## (01-12) surface of α-AlF3 at its pentacoordinate site, ligand transfer F* + BBr3 → Br* + BFBr2, which hands Br to a top Al atom (originally bonded to 5 F), 1.92 nm² cell
RPBE//r2SCAN+rVV10 results
remark: not checked against measurements
energy of the most strongly bound state found (relative to the separated reactants): -0.01 eV

## (0001) LaF3, ligand transfer F* + BCl3 → Cl* + BFCl2, which hands Cl to a top La atom (originally bonded to 9 F), 1.33 nm² cell
ωB97M-V//r2SCAN+rVV10 results
remark: not checked against measurements
energy of the most strongly bound state found (relative to the separated reactants): -2.21 eV
reaction energy (from the most strongly bound state found to the separated products): 1.38 eV

## (01-12) InF3, ligand transfer F* + SiCl(CH3)3 → Cl* + SiF(CH3)3, which hands Cl to a top In atom (originally bonded to 6 F), 1.17 nm² cell
RPBE//r2SCAN+rVV10 results
remark: not checked against measurements
energy of the most strongly bound state found (relative to the separated reactants): -0.33 eV
reaction energy (from the most strongly bound state found to the separated products): -0.23 eV

## (110) ZnF2, ligand transfer F* + SiCl2(CH3)2 → Cl* + SiFCl(CH3)2, which hands Cl to a top Zn atom (originally bonded to 5 F), 1.65 nm² cell
ωB97M-V//r2SCAN+rVV10 results
remark: not checked against measurements
energy of the most strongly bound state found (relative to the separated reactants): -1.90 eV
reaction energy (from the most strongly bound state found to the separated products): 1.16 eV

## fluorinated rutile SnO2(110) slab with 9.3 surface F per nm², ligand transfer F* + TiCl4 → Cl* + TiFCl3, which hands Cl to a top Sn atom (originally bonded to 5 O and 1 F), 1.29 nm² cell
HSE06-D3(BJ)//r2SCAN+rVV10 results
remark: not checked against measurements; its electronic state is in doubt; sensitive to the slab's thickness
energy of the most strongly bound state found (relative to the separated reactants): -1.24 eV
reaction energy (from the most strongly bound state found to the separated products): 0.72 eV